Simulation summary

| Compound | Symmetry | Method | Remark | E_form [eV/atom] |
|---|---|---|---|---|
| Nb3Te5Se | Cm, No. 8 | PET-OMat-S (machine-learned potential) | - | -0.44 |
| Nb2Mo2SSe7 | P3m1, No. 156 | rev-vdW-DF2 | - | -0.81 |
| ordered RbCl0.5I0.5 | R-3m, No. 166 | RPBE | - | -1.75 |
| SbPbPO6 | P312, No. 149 | MACE-MPA-0 (machine-learned potential) | - | -1.73 |
| MAX-phase Nb2GaC | - | rVV10 | - | -0.52 |
| InGaAl2As2Sb2 | C2 | SevenNet-l3i5 (machine-learned potential) | - | -0.25 |
| Ce2SbO2 | I4/mmm, No. 139 | SCAN | doubtful: it includes the strain energy of another functional's geometry | -2.94 |
| ordered Zr0.4Ti0.6N | C2/m, No. 12 | r2SCAN meta-GGA | - | -1.93 |
| YSc3AlN5 | R3m, No. 160 | MACE-MPA-0+D3(BJ) (machine-learned potential) | - | -1.84 |
| TaTi2VO8 | Cm, No. 8 | r2SCAN meta-GGA | - | -3.15 |
| AlInGa2O6 | P-3m1, No. 164 | r2SCAN meta-GGA | doubtful: it includes the strain energy of another functional's geometry | -2.24 |
| Sc2AlBi3 | P-6m2, No. 187 | vdW-DF-cx | - | -0.33 |
| Pb2RuTaO6 | Pmm2, No. 25 | r2SCAN+rVV10 | doubtful: it includes the strain energy of another functional's geometry | -1.90 |
| SnCd2Te3 | I4/mmm | DFT (PBE) | - | -0.28 |
| LaRu3Si2 | P6/mmm, No. 191 | SevenNet-l3i5 (machine-learned potential) | - | -0.67 |
| TiMoMn2 | Fm-3m | r2SCAN meta-GGA | doubtful: it includes the strain energy of another functional's geometry | -0.04 |
| Ta2WN3 | P-6, No. 174 | PW91 | - | -0.79 |
| Na3Fe3PdO8 | R-3m, No. 166 | DFT (PBE) | not the ground state; doubtful: the cells may be in different spin or electronic states, so their differences needn't come from the stated change | -1.37 |
| In2NiSn | Fm-3m, No. 225 | DFT-LDA | - | 0.36 |
| GeBi3SbTe7 | P3m1 | rev-vdW-DF2 | - | -0.19 |
| In2Ga3N5 | C2 | r2SCAN meta-GGA | doubtful: it includes the strain energy of another functional's geometry | -0.37 |
| Ti2CoCu | P4/mmm, No. 123 | vdW-DF-C09 | doubtful: it includes the strain energy of another functional's geometry | -0.24 |
| NaLiTe | Pnma, No. 62 | PET-OMat-S (machine-learned potential) | - | -1.01 |
| Ti4CN | P2/c, No. 13 | DFT (PBE) | - | -0.99 |
| Ge7C5 | R3, No. 146 | r2SCAN meta-GGA | - | 0.54 |
| PbCdS2 | Pmn21, No. 31 | WC | - | -0.50 |
| Ta3TiC4 | Cmmm, No. 65 | DFT (PBEsol) | - | -0.77 |
| InGaS2 | P-6m2 | rev-vdW-DF2 | - | -0.65 |
| BiAlO3 | P4mm, No. 99 | MACE-MPA-0 (machine-learned potential) | - | -2.25 |
| CoCu | P4/nmm, No. 129 | SCAN | doubtful: it includes the strain energy of another functional's geometry | 0.06 |
| BaAl2PbO6 | P4/mmm, No. 123 | DFT (PBEsol) | - | -2.27 |
| Mg6SSe5 | P3m1, No. 156 | DFT (PBE) | - | -1.29 |